K2BaNiV2O8 (space group P-3m1)
functional: r2SCAN+rVV10
E_f: -2.58 eV atom⁻¹

F4 In1 O1 Ta1 (space group P4/mmm)
functional: DFT-HSE06
calculated bandgap energy: 4.35 eV

CuAu-ordered Ga0.5Al0.5N, temperature: 300
functional: DFT-r2SCAN
lattice thermal conductivity κ_L in the c direction at 300 K from the phonon BTE with the r2SCAN functional: 118.53 W/mK
r2SCAN isotope effect P = (κ_pure − κ_nat)/κ_nat on the lattice thermal conductivity at 300 K: 6.6 %

Ge1 In2 Mg1 N4 (space group I-4)
functional: an optimally tuned hybrid (PBE-based, with a spin-orbit correction)
calculated energy difference ΔE_g between the smallest direct and fundamental band gaps using the optimally tuned (OT) hybrid: 0.00 eV

Cs1 O8 Sm1 W2 (space group C2/c), (110)-oriented surface
functional: r2SCAN+rVV10
remark: 4f levels left out
ionisation energy: 6.64 eV

B4 Mn1 Re1 (space group Pmmn)
functional: DFT-r2SCAN
density: 9.25 g cm⁻³
formation energy with respect to competing phases: 85 meV per atom
cohesive energy of the solid: 6.24 eV atom⁻¹
density of states at the Fermi energy: 0.20 per eV per atom

BeZrSe (space group P-3m1)
functional: DFT-PBEsol
atomic volume: 18.4 Å³/atom

Au2 Sb1 Sn1 (space group P4/mmm)
functional: phonons alone in r2SCAN, at 300 K
r2SCAN electron mean free path at 300 K: 7.2 nm

Ba2 O6 Ta1 Tl1 (space group Fm-3m)
functional: G₀W₀@r2SCAN, with spin-orbit coupling where it matters, at 300 K
electron DOS effective mass (G0W0): 0.68 m_0

BaBi4Ti2Sn2O15 (space group Cmc21)
functional: DFT-r2SCAN
modulus of rigidity: 53 GPa
Young's modulus of elasticity: 130 GPa

Mg4BeSi10O25 (space group Ccc2)
functional: r2SCAN, of the electrons alone, at long wavelengths
birefringence Δn: 0.016
real part of the refractive index: 1.505

ordered Cd0.5Zn0.5As2 (space group F222)
functional: DFT-HSE06
calculated direct band gap: 1.57 eV
bandgap calculated with spin–orbit coupling (SOC): 1.01 eV
density: 5.62 g cm⁻³
formation energy with respect to competing phases: 38 meV per atom

Bi3 Nb1 O7 (space group P-1)
functional: r2SCANh
E_f: -1.82 eV atom⁻¹

S1 Se5 (space group P2/c)
functional: DFT-r2SCAN
modulus of rigidity: 7 GPa
Young's modulus of elasticity: 17 GPa

Y2Zr3N6 (space group C2/m)
functional: DFT-HSE06
calculated direct band gap: 1.94 eV
bandgap calculated with spin–orbit coupling (SOC): 1.49 eV

Hf1 O1 Ti1 (space group Cmmm), (110)-oriented surface
functional: DFT-r2SCAN
work function Φ: 4.24 eV

Ac1 H1 O1 (space group Pnma)
functional: r2SCAN, harmonic
r2SCAN-calculated lowest optical vibrational frequency at Γ (minus sign for imaginary modes): 62 cm-1
r2SCAN wavenumber of the highest optical mode at Γ excluding the non-analytical term: 900 cm-1
r2SCAN minimum phonon frequency ω_min over cell-doubling modes (< 0 if imaginary): 44 cm-1
frequency of the most unstable phonon mode from r2SCAN (negative, or 0 if all modes are stable): 0 cm-1
r²SCAN maximum phonon frequency ω_max: 948 cm-1
r2SCAN phonon frequency averaged over all modes: 386 cm-1

O6 Sr3 W1 (space group P1)
functional: r2SCAN+U
atomic volume: 14.3 Å³/atom

Ge1 K2 Pt2 (space group C2/c)
functional: DFT-r2SCAN
atomic volume: 24.4 Å³/atom

Be1 O12 W6 (space group R3)
functional: DFT-r2SCAN
modulus of rigidity: 90 GPa
Young's modulus of elasticity: 225 GPa

S1 Te8 (space group C2), temperature: 300, bands: hse06, carriers: holes, doping: 19
functional: strained cells' levels (r2SCAN, without spin-orbit coupling)
DP constant for holes: 3.0 eV

ordered Ge0.5Si0.5 (space group P21)
functional: DFT-HSE06
magnetic moment per atom: 0.00 μB/atom

In1 N1 (space group Pbca), temperature: 1600
functional: PET-MAD
difference between the highest and lowest coefficients of linear thermal expansion along the lattice axes over 300–1600 K, from molecular dynamics with a universal machine-learning interatomic potential: 1.9 ×10⁻⁶ K⁻¹

Pt1 Te4 (space group P4/m)
functional: r2SCAN+rVV10
density: 8.34 g cm⁻³
formation energy with respect to competing phases: 169 meV per atom
cohesive energy of the solid: 3.28 eV atom⁻¹
density of states at the Fermi energy: 0.60 per eV per atom